DFT results

According to DD-RSH-CAM, interstitial titanium (Ti_{i}) in ordered Hf0.5Zr0.5O2 (Cmmm, #65) (remark: a lower state may be missing; this method missed its lab check on levels) has a 300 K emission peak width (FWHM) for capture of a VBM hole by the +3 charge state of 0.78 eV.
At the dielectric-dependent r²SCAN hybrid on r²SCAN geometries level, interstitial Mo at the 30° Shockley partial in Si (Fd-3m) (Burgers vector 1/6⟨112⟩, line along ⟨110⟩, glide plane (111), core structure: glide set, with its core atoms paired along the line, one defect per 15.4 Å of line) (remark: the same calculation in r2SCAN missed its lab check) shows a segregation energy to the dislocation for charge state 0, sign chosen so that positive means attraction of 0.08 eV.
At the ωB97M-V/SMD//B3LYP-D4 with no outer waters level, the reaction [MoO2(OH)2(H2O)] + C6H6O2 ⇌ [MoO2(C6H5O2)(OH)(H2O)] + H2O in aqueous solution (ligand, in any protonation state: catecholate) (remark: not checked against measurements, and ωB97M-V/SMD's mean absolute error on binding constants is 8.1 log units) shows a log10(Keq) at T = 25 °C of 0.3 and a standard Gibbs free energy change for the reaction at 25 °C of -1.6 kJ mol⁻¹.
According to RPBE, Mg solute atom at the [1-10]-axis Σ11 symmetric tilt CSL boundary on the (113) plane of fcc Ir (solute coverage of one atom per 0.86 nm²) (remark: the same calculation in r2SCAN missed its lab check) has a solute binding energy at the most stable site relative to a substitutional site in bulk Ir, negative if bound of -0.24 eV.
According to r²SCAN+rVV10, Zr(NEtMe)4 adsorbed on fluorinated monoclinic ZrO2(-111), with 18.0 F per nm² (molecular adsorption, coverage 0.75 nm⁻²) (remark: not checked against measurements; the surface is metastable, as it has a lower form; a bond of the surface opens) has an adsorption energy, defined as E(adsorbate/surface) − E(surface) − E(free adsorbate) of -2.12 eV.
At the PBE0-D3(BJ)//ωB97X-D3(BJ) level, the gas-phase ion-pair formation e⁻ + InF3(PMe3) → InF3⁻ + PMe3⁺ + e⁻ (remark: not checked against measurements) shows a reaction threshold energy from thermochemistry at 0 K of 6.79 eV.
According to HSE06 ΔSCF on r²SCAN geometries, an In atom (with a share of the trapped electrons; neighbours O at 2.06, 2.15 and 2.17 Å; nearest metal In at 2.78 Å; 2.25 Å from the defect) at interstitial H (charge -1; as a hydroxyl; nearest metals In at 2.3 Å, In at 2.7 Å, Zn at 2.8 Å, In at 2.8 Å and Zn at 3.0 Å) in amorphous In-Zn-O with In:Zn = 1:1 (remark: not checked against measurements; a learned potential made the glass; it may ionize in a larger cell; metals trap two of the electrons, and in HSE06 such forms are almost never as stable as charge +1; includes a lasting rearrangement of the glass; without the cell's charged background, about 0.2 eV higher per unit of positive charge) has an In 3d core-level binding energy shift relative to the In average in the defect-free film of -0.23 eV.
At the r²SCAN on r²SCAN+rVV10 geometries level, a B atom (in BCl2; bonded to 2 Cl, and to C of the surface) of reacted BCl3 (split into CH3BCl2 (with CH3 from the slab, with no bond to the surface) and Cl (on Si)) on low-cristobalite SiO2 (101) facet carrying trimethylsilyloxy groups at 2.4/nm² and OH at 2.4/nm² (coverage = 0.61/nm2) (remark: one of several forms of this termination; other products may be lower; less sure, as electrons probably drifted into a level that the hole pulls down) shows a Bader charge of B with the core hole (hole charge included) of 0.45 e and a change in adsorbate Bader electron population from the ground state to the core-hole state (overestimates electron transfer) of 1.09.
According to RPBE on r²SCAN geometries, Co on Ti's site at the top of the slip by 1/2[1-10] on (110) in TiN (Fm-3m, #225) (remark: not checked against measurements) has an E_seg at the site nearest the fault plane, negative for binding of -0.599 eV.
According to CCSD(T)//ωB97X-D3(BJ), gaseous Ti(O)H2 (name: dihydridooxotitanium) (remark: not checked against measurements) has a first vertical ionization energy of 10.52 eV, an electron affinity (vertical) of 1.22 eV, an adiabatic electron affinity (AEA) of 1.64 eV and a vertical detachment energy of the anion of 1.84 eV.
According to r²SCAN+rVV10//rev-vdW-DF2, MoO3 adsorbed on the Mo(321) surface (remark: the same calculation in rev-vdW-DF2 missed its lab check) has an energy of adsorption (negative = exothermic) of -7.98 eV and a reaction energy of formation from solid molybdenum, gaseous H2O and gaseous H2 of -4.47 eV.
At the r²SCAN-D4//PBE0-D3(BJ) level, the gas-phase reaction ScMe3 + NH3 → ScMe2(NH2) + CH4 (remark: not checked against measurements) shows an enthalpy of reaction at 298 K of -130.0 kJ mol⁻¹.
According to r²SCAN with half a core hole, an O atom (neighbours In at 2.08 Å (which has 5 O), In at 2.10 Å (5 O), In at 2.16 Å (5 O)) in amorphous In-Ga-Zn oxide (In:Ga:Zn = 3:1:2) (defect-free, quenched sample 1, 1 eV broadening, energy scale calibrated to ZnO's measured peak) (remark: such values missed their lab check; a learned potential made the glass) has an O K-edge absorption threshold (taken at a cross-section of 0.25 Mb) of 530.67 eV, an E_centroid (O K-edge XAS, 528–548 eV) of 538.38 eV, a photon energy of the 1st of 2 absorption maxima at the oxygen K edge of 533.1 eV and an energy position of oxygen K-edge XANES peak 2 of 2 of 541.7 eV.
According to r²SCAN+rVV10, the reaction Sc (adatom) + Al (top layer) → Sc (top layer) + Al (adatom) (incorporation of an adatom) on clean AlN (11-20) facet (1.07 nm² supercell) (remark: not checked against measurements; includes a rearrangement of the surface) has an E_incorp (negative if energetically favourable) of -1.31 eV.
At the harmonic transition-state theory on r²SCAN+rVV10//rev-vdW-DF2 level, the loss of one H atom from adsorbed CH3NCCH2 to the Ru(10-11) surface, leaving CH3NCCH* and H* (remark: the same calculation in rev-vdW-DF2 missed its lab check on barriers) shows a log10 of the rate constant of the forward reaction in s⁻¹ at 200 °C of 9.8, a log10 of the rate constant of the forward reaction in s⁻¹ at 300 °C of 10.4, a log10 of the rate constant of the forward reaction in s⁻¹ at 400 °C of 10.8, a log10 of the reverse rate constant in s⁻¹ at 300 °C, per site at unit coverages of 5.2 and a log10 of the reactive sticking coefficient at 300 °C of 0.0.
According to LDA on r²SCAN+rVV10 geometries, a SrRuO3/t-PbTiO3 (P4mm)/SrRuO3 (001) junction with RuO2-terminated electrodes at zero bias (short circuit) (17 cation planes thick, ending in PbO, cubic perovskite SrRuO3 strained to fit the film, abrupt single-domain model, with Ba in place of all the outermost cations at its top interface, polarized away from the top interface) (remark: not checked against measurements; sensitive to spin; a band edge is near the Fermi level in r2SCAN+rVV10, so carriers may spill into the film; a band edge is near the Fermi level in r2SCAN+rVV10, so carriers may spill into the film in the reference capacitor) has an n-type Schottky barrier shift at the top interface with respect to the stoichiometric case of 0.21 eV.